First-principles data

Calculations on cubic BaSnO3 (100) deposited on cubic KZnF3 (100) with r2SCAN+rVV10 with HSE06 band edges yield a valence band offset E_v(film) − E_v(substrate) of 1.66 eV and a conduction band offset E_c(film) − E_c(substrate) of -2.13 eV.

With r2SCAN meta-GGA, we obtain for hexagonal Mo7C3 (P6_3) (partner: Zn(0001)) a r²SCAN adhesion energy per unit area on zinc (0001) of 2.94 J/m^2 and an adhesion-to-cohesion ratio for contact with zinc (0001) at the r²SCAN level of 3.77.

With r2SCAN+rVV10, we obtain for P63/mmc Ti(10-10) on C2/c CaGa4O7(100) a minimum interfacial distance of 1.95 Å and an interface dipole potential of -0.221 eV.

With r2SCAN+rVV10, we obtain for P4/mmm FeNi(001) on Pm-3m SrTiO3(100) a minimum interfacial distance of 1.96 Å and an interface dipole potential of 0.352 eV.

With r2SCAN+rVV10 with HSE06 band edges, we obtain for cubic KBr (100) deposited on cubic YNiBi (110), fit 3 a valence band offset E_v(film) − E_v(substrate) of -4.92 eV and a conduction band offset E_c(film) − E_c(substrate) of 0.379 eV.

With r2SCAN+rVV10, we obtain for CdI2 on PtO2 a binding energy E_b of 13.0 meV/Å^2, an interlayer separation of 3.17 Å and an interface dipole energy of -0.178 eV.

Calculations on the CaSi/ZnS (001) metal-semiconductor junction with r2SCAN with HSE06 band edges (remark: this method failed a lab check: a barrier's change between two contacts on one III–V crystal; this method failed a lab check: a barrier's change between two nitrides or other such compounds on Si or Ge) yield an electron Schottky barrier of 0.756 eV and a hole Schottky barrier of 2.60 eV.

Calculations on the cubic TaC (100)/cubic LaCd (100) interface with r2SCAN+rVV10 yield an ideal work of separation (W_sep) of 2.06 J/m^2, a minimum interfacial distance of 2.62 Å and a contact potential difference Φ(film) − Φ(substrate) of 0.707 eV.

With r2SCAN+rVV10 with HSE06 band edges, we obtain for tetragonal SrHBr (001) deposited on tetragonal ZrO2 (001) a valence band offset E_v(film) − E_v(substrate) of 1.87 eV and a conduction band offset E_c(film) − E_c(substrate) of 0.956 eV.

With r2SCAN+rVV10, we obtain for R-3m KLaO2(0001) on I4/mmm Ca4P2O(001), fit 2 an ideal work of separation (W_sep) of 0.213 J/m^2, a minimum interfacial distance of 3.33 Å and an interface dipole potential of -0.692 eV.

With r2SCAN+rVV10 with HSE06 band edges, we obtain for cubic RbF (100) deposited on defect chalcopyrite ZnAl2Se4 (100) a valence band offset E_v(film) − E_v(substrate) of -0.0662 eV and a conduction band offset E_c(film) − E_c(substrate) of 4.45 eV.

With r2SCAN+rVV10 with HSE06 band edges, we obtain for orthorhombic BaCO3 (001) deposited on orthorhombic AlInN2 (010) [wurtzite (10-10)] a valence band offset E_v(film) − E_v(substrate) of -2.67 eV and a conduction band offset E_c(film) − E_c(substrate) of 1.08 eV.

Calculations on orthorhombic YF3 (101) deposited on cubic C (110), fit 3 with r2SCAN+rVV10 with HSE06 band edges yield a valence band offset E_v(film) − E_v(substrate) of -3.95 eV.

Calculations on the CoSi2/InAs (001) metal-semiconductor junction with r2SCAN with HSE06 band edges (remark: this method failed a lab check: a barrier's change between two contacts on one III–V crystal; this method failed a lab check: a barrier's change between two nitrides or other such compounds on Si or Ge) yield an electron Schottky barrier of -0.158 eV and a hole Schottky barrier of 0.407 eV.

With r2SCAN+rVV10, we obtain for Pa-3 ZnSe2(100) on Fm-3m SnTe(100) an ideal work of separation (W_sep) of 0.486 J/m^2, a minimum interfacial distance of 3.00 Å and an interface dipole potential of -0.0752 eV.

Calculations on F-43m LiZnN(110) on P3121 AlAsO4(01-12) with r2SCAN+rVV10 with HSE06 band edges yield a valence band offset E_v(film) − E_v(substrate) of 3.95 eV and a conduction band offset E_c(film) − E_c(substrate) of -0.381 eV.

Calculations on the V/ZnTe (110) metal-semiconductor junction with r2SCAN with HSE06 band edges (remark: this method failed a lab check: a barrier's change between two contacts on one III–V crystal; this method failed a lab check: a barrier's change between two nitrides or other such compounds on Si or Ge) yield an electron Schottky barrier of 0.795 eV and a hole Schottky barrier of 1.16 eV.

Calculations on the delafossite PtCoO2 (0001)/antifluorite K2Te (111) interface with r2SCAN+rVV10 yield a minimum interfacial distance of 2.64 Å and an interface dipole potential of 4.13 eV.

Calculations on cubic NaCl (110) deposited on orthorhombic Sb2Se3 (101), fit 3 with r2SCAN+rVV10 with HSE06 band edges yield a valence band offset E_v(film) − E_v(substrate) of -1.89 eV and a conduction band offset E_c(film) − E_c(substrate) of 3.46 eV.

With HSE06 + spin-orbit coupling, we obtain for Ga0.8125Al0.1875N/Ga0.5Al0.5N on Ga0.8125Al0.1875N(0001) (remark: this method failed a lab check: barrier for holes) a valence band offset E_v(first layer) − E_v(second layer) of 0.238 eV.

Experiment gives the interface of Si with InAs a valence band offset of 0.15 eV (in size, photoemission). With r2SCAN+rVV10 with HSE06 band edges, we obtain for cubic InAs (100) deposited on cubic Si (100) a valence band offset E_v(film) − E_v(substrate) of -0.00800 eV and a conduction band offset E_c(film) − E_c(substrate) of -0.833 eV.

With r2SCAN+rVV10 with HSE06 band edges, we obtain for a fcc Pt (110)/perovskite YScO3 (100) Schottky contact (remark: this method failed a lab check: a barrier's change between two metals on one substrate) an electron Schottky barrier of 3.59 eV and a hole Schottky barrier of 2.71 eV.

With r2SCAN+rVV10, we obtain for the SiC (110) [F-43m]/cubic ZnS (110) interface an ideal work of separation (W_sep) of 1.60 J/m^2, a minimum interfacial distance of 1.87 Å and an interface dipole potential of 0.372 eV.

With r2SCAN+rVV10 with HSE06 band edges, we obtain for Fm-3m Na2O(111) on I4/mmm Sr2TiO4(001) a valence band offset E_v(film) − E_v(substrate) of 0.431 eV and a conduction band offset E_c(film) − E_c(substrate) of 0.488 eV.

Calculations on the cubic TiN (100)/hexagonal Ta4AlC3 (0001) interface with r2SCAN+rVV10 yield an ideal work of separation (W_sep) of 2.78 J/m^2, a minimum interfacial distance of 2.25 Å and a contact potential difference Φ(film) − Φ(substrate) of -1.99 eV.

Calculations on the ε-GaSe (0001)/tetragonal Bi2O2Se (112) interface, fit 2 with r2SCAN+rVV10 yield an ideal work of separation (W_sep) of 0.311 J/m^2, a minimum interfacial distance of 3.23 Å and an interface dipole potential of -0.0880 eV.

Calculations on hexagonal PtHf6Sb2 (P-62m) with r2SCAN meta-GGA yield a density ρ of 13.16 g/cm³, a cohesion energy of 6.13 eV per atom and a density of states at the Fermi energy of 0.487 per eV per atom.

With r2SCAN+rVV10, we obtain for the YOF (0001)–Ir (001) interface (remark: this method failed a lab check: a work of adhesion's change between two substrates) a separation work of 0.550 J/m^2, a work of adhesion (capped at twice the metal surface energy) of 0.546 J/m^2 and a Young's contact angle of 148 deg.

With r2SCAN+rVV10 with HSE06 band edges, we obtain for cubic Ar (111) deposited on cubic Mg2Sn (111) a valence band offset E_v(film) − E_v(substrate) of -7.95 eV and a conduction band offset E_c(film) − E_c(substrate) of 2.42 eV.

Calculations on the a-AlLaO3–4H-SiC interface with dielectric-dependent PBE0 (remark: a learned potential made the glass) yield a theoretical E_g,ins of 6.15 eV.

Calculations on the rock-salt KF (100)/orthorhombic K2S3 (110) interface, fit 2 with r2SCAN+rVV10 yield an ideal work of separation (W_sep) of 0.199 J/m^2, a minimum interfacial distance of 2.61 Å and an interface dipole potential of -0.263 eV.

Calculations on tetragonal Al2Hg5Te8 (I-4m2) with HSE06 with spin-orbit coupling where it matters, at 300 K yield an n-type DOS effective mass m_d* at the HSE06 level of 0.09 m₀.